Calculated properties

At the PBEsol on r²SCAN geometries level, Mo diffusion by exchange with a vacancy in NiSi (Pnma) (Ni sublattice, paired with V_Ni, lattice parameters b < a < c) (remark: not checked against measurements; activation energies built on it missed their lab check) shows a migration energy along [010] of 2.04 eV, an upper limit on the migration energy for diffusion in all three dimensions of 2.64 eV and a highest saddle-point energy for solute jumps, relative to the most stable solute–vacancy pair of 1.77 eV.
At the HSE06 on r²SCAN geometries level, a Zn atom (bonded to 4 O; 1.88 Å from the defect) at an O vacancy (charge +2; the missing O was bonded to 2 Ga and 1 Zn; nearest metals Zn at 1.9 Å, Ga at 2.1 Å, Ga at 2.7 Å, In at 3.6 Å and Ga at 3.8 Å) in non-crystalline InGaZnO₄ (remark: such values missed their lab check; a learned potential made the glass; includes a lasting rearrangement of the glass) shows a ⁶⁷Zn C_Q of -24.7 MHz.
At the PBEsol level, polar orthorhombic (Pca21) HfO2 ((111) film at -1% biaxial strain, single domain, axis 1 the long one and 3 along the polarization as counted from fluorite) (remark: not checked against measurements) shows a clamped-film piezoelectric coefficient d33,f along the film normal of -2.10 pm/V.
According to ωB97X-D3(BJ), the reactant complex of the gas-phase reaction MoH2Cp2 + B(OH)(OSiH3)2 → MoH(OB(OSiH3)2)Cp2 + H2 (singlet; second reactant: a molecular model of boron's hydroxyl; surface modeled: silica) has an interatomic distance R(Mo-H) for the bond cleaved during the reaction of 1.68 Å, a Mayer bond index of the Mo-H bond that the reaction cleaves of 0.82, an interatomic distance R(H-O) for the bond cleaved during the reaction of 0.98 Å, a Mayer bond index of the H-O bond that the reaction cleaves of 0.85, a Mo-O internuclear distance for the bond formed in going from reactants to products of 3.65 Å and a Mayer bond index of the Mo-O bond that the reaction creates of 0.00.
According to HSE06 on r²SCAN geometries, In₂O₃ in the Ia-3 structure with 3.12% substitution of In by Ta (9.5×10²⁰ cm⁻³) (periodically repeated neutral dopants, site with 6 O neighbors and point symmetry 2, r2SCAN lattice constants of the pristine host, no SOC) (remark: not checked against measurements; another form is close in energy, and other methods may prefer it) has an EF − EC (rigid-band approximation, undoped host at the same electron concentration) of 1.708 eV and an electronic density of states at EF from the undoped band structure, rigidly filled with the same number of conduction electrons of 2.3e+21 per eV per cm³.
According to HISS + one-dimensional multiphonon theory with HSE06 coupling, a Sr-on-Ga substitution in wurtzite GaN (M_tot = 2 μ_B at q = +1, M_tot = 1 μ_B at q = 0) (remark: such values missed their lab check badly, and real capture can be far faster) has a direct multiphonon hole capture cross-section at room temperature, charge state 0 of 6.6e-15 cm².
At the ωB97M-V without VV10//ωB97X-D3(BJ) level, gaseous AlMe2(OMe) (name: methoxodimethylaluminium) (remark: not checked against measurements) shows an electronic contribution to the mean static polarizability of 10.2 Å3.
According to DD-r²SCAN, a Cd-on-Si substitution in α-quartz SiO₂ (energetically preferred configuration in each charge state) (remark: not checked against measurements) has a (1−/2−) charge transition level above the VBM of 5.02 eV, a dε(-1/-2)/dP, referenced to the VBM of -16 meV/GPa and a pressure coefficient of EC − ε(-1/-2) of 145 meV/GPa.